Calculated properties

When the magnesium lanthanum scandium oxide MgLaScO₄ in I4mm is calculated with PBE, the mean electron effective mass is 0.61 m_e.
We ran PBEsol on a 2D sheet of NbSI₂ (remark: doubtful) and found that its mean electron effective mass is 0.31 m_e.
We ran WC on the scandium gallium nitride Sc₂GaN₃ in I4/mmm and found that its mean electron effective mass is 0.24 m_e.
When bismuth trioxide in Fd3̄m is calculated with r2SCAN+D3(BJ), the mean electron effective mass is 0.53 m_e.
When the copper lead oxide Cu₂PbO₂ in C2/c (+2.25% shear strain between [001] and [010]) is calculated with mBJ, the mean electron effective mass is 0.46 m_e.
We ran PBEsol on the lithium zinc titanium hydride Li₂ZnTiH₈ in P1̄ (+3% uniaxial strain along [001]) (remark: doubtful) and found that its mean electron effective mass is 1.34 m_e.
When ordered Hf₀.₇₅Zr₀.₂₅O₂ in Amm2 (+1.6% uniaxial strain along [100]) is calculated with optB88-vdW, the mean electron effective mass is 0.96 m_e.
We ran GLLB-SC on ordered Ge₀.₂₅Si₀.₇₅O₂ in C2 and found that its mean electron effective mass is 0.68 m_e.
We ran r2SCAN on Ge₂Sc₂S₂Te₃ in Cm (at 1.5 GPa) and found that its mean electron effective mass is 0.55 m_e.
When Sr2ScNbO6 in P4/mmm is calculated with PBE (remark: doubtful), the mean electron effective mass is 0.44 m_e.
When ordered Mg₀.₅Zn₀.₅S₀.₇₅Se₀.₂₅ in P3m1 is calculated with LAK (remark: doubtful: the cell isn't fully relaxed), the mean electron effective mass is 0.24 m_e.
We ran PBEsol on lead metaniobate in R3 (-0.5% biaxial strain in the (0001) plane) (remark: doubtful) and found that its mean electron effective mass is 5.01 m_e.
We ran SCAN on CHfSiO₆ in P1 (+2% biaxial strain in the (100) plane) and found that its mean electron effective mass is 1.98 m_e.
When BN in P-6m2 (+2% biaxial strain in the (0001) plane) is calculated with rev-vdW-DF2 (remark: doubtful: the result may have an error that comes from the set-up or the analysis), the mean electron effective mass is 0.89 m_e.
We ran PBEsol on the indium aluminum arsenide In₂AlAs₃ in Pm (-1.2% uniaxial strain along [100]) (remark: doubtful: the gap is so narrow that the bands may be inverted) and found that its mean electron effective mass is 0.03 m_e.
When the lead titanium tin oxide Pb₂TiSnO₆ in Pmm2 (+1.5% biaxial strain in the (100) plane, other dimensions held) is calculated with revPBE, the mean electron effective mass is 0.57 m_e.
When HfSnGe₂O₈ in Cmm2 (+2.4% biaxial strain in the (010) plane) is calculated with PBEsol, the mean electron effective mass is 0.24 m_e.
When ScBN₂ in P3m1 is calculated with LDA+SOC (remark: doubtful), the mean electron effective mass is 0.91 m_e.
We ran PBE on the bismuth indium gallium oxide BiIn₂GaO₆ in R3 and found that its mean electron effective mass is 1.07 m_e.
We ran GLLB-SC on the gallium aluminum nitride GaAl₂N₃ in Cm and found that its mean electron effective mass is 0.28 m_e.
When the indium gallium aluminum nitride InGaAlN₃ in P3m1 is calculated with PBE, the mean electron effective mass is 0.14 m_e.
When ZnGeN2 in R-3m is calculated with PBEsol, the mean electron effective mass is 0.43 m_e.
When barium zirconium silicate in P6̄c2 (on the lattice of BaTiSi3O9) is calculated with PBE, the mean electron effective mass is 0.63 m_e.
We ran PBE on LaYTaNbO₈ in P2 (+1.5% biaxial strain in the (001) plane) and found that its mean electron effective mass is 2.49 m_e.